{"compound": "Ca2Pd4AuGa3", "space_group": "P-4m2", "system": "197Au Mössbauer spectrum", "method": "r²SCAN", "quadrupole splitting (Au) [mm/s]": -0.31, "field gradient Vzz (Au) [×10²¹ V/m²]": -2.88, "field gradient's asymmetry (Au)": 0.00}